oxygen on the (111) face of copper subjected to +9% strain; r²SCAN (VASP, four layers); oxygen adsorption energy (θ = 1/4 ML): -2.21 eV; differential O adsorption energy from 1/4 to 1/2 ML: -1.13 eV
oxygen adlayer on a Pd(111) slab at +4% strain with the second metal layer replaced by Pt; the mean of r²SCAN and BEEF-vdW; oxygen adsorption energy (θ = 1/4 ML): -1.45 eV; differential O adsorption energy from 1/4 to 1/2 ML: -0.91 eV; adsorption energy of oxygen on increasing the coverage from 1/2 to 1 ML: 0.13 eV; work-function change Δφ at 1/4 monolayer: 0.69 eV; perpendicular O vibrational frequency at 1/4 ML: 415 cm-1; E(swapped) − E(unswapped) for the top two layers under oxygen: 0.078 eV/atom
atomic oxygen on the Ir–Ir–Ru(0001) surface strained by -4.2%; r²SCAN (VASP, free layers: 2, k points: 12, layers: 4, spin orbit: False); oxygen adsorption energy (θ = 1/4 ML): -1.52 eV; perpendicular O vibrational frequency at 1/4 ML: 569 cm-1
oxygen on Co(0001) at +2% strain; r²SCAN (VASP, free layers: 3, k points: 12, layers: 6); oxygen adsorption energy (θ = 1/4 ML): -2.85 eV; differential O adsorption energy from 1/4 to 1/2 ML: -2.05 eV; adsorption energy of oxygen on increasing the coverage from 1/2 to 1 ML: -1.14 eV
oxygen on -2.8%-strained Al_ML/Mo(110); the mean of r²SCAN and BEEF-vdW; oxygen adsorption energy (θ = 1/4 ML): -4.43 eV; differential O adsorption energy from 1/4 to 1/2 ML: -4.11 eV; adsorption energy of oxygen on increasing the coverage from 1/2 to 1 ML: -4.82 eV; work-function change Δφ at 1/4 monolayer: 0.26 eV; perpendicular O vibrational frequency at 1/4 ML: 479 cm-1; E(swapped) − E(unswapped) for the top two layers under oxygen: 0.72 eV/atom
oxygen on +1%-strained Rh_ML/Au(111); BEEF-vdW (VASP); oxygen adsorption energy (θ = 1/4 ML): -2.92 eV; differential O adsorption energy from 1/4 to 1/2 ML: -2.27 eV
oxygen adlayer on a Tc(0001) slab at +7.5% strain with the second metal layer replaced by Mo; the mean of r²SCAN and BEEF-vdW; oxygen adsorption energy (θ = 1/4 ML): -4.04 eV; perpendicular O vibrational frequency at 1/4 ML: 440 cm-1; E(swapped) − E(unswapped) for the top two layers under oxygen: -0.21 eV/atom
oxygen on Zr(0001) at +0.7% strain; the mean of r²SCAN and BEEF-vdW; oxygen adsorption energy (θ = 1/4 ML): -6.07 eV; differential O adsorption energy from 1/4 to 1/2 ML: -5.89 eV; adsorption energy of oxygen on increasing the coverage from 1/2 to 1 ML: -5.26 eV; work-function change Δφ at 1/4 monolayer: -0.17 eV; perpendicular O vibrational frequency at 1/4 ML: 416 cm-1; E(swapped) − E(unswapped) for the top two layers under oxygen: 0.00 eV/atom